compound & symmetry & theory & remark & ΔE relative to Cmc21 [meV/atom] \\
\hline
SiSe & Fm-3m & DFT (r2SCAN) & doubtful: it includes the strain energy of another functional's geometry & 484.5 \\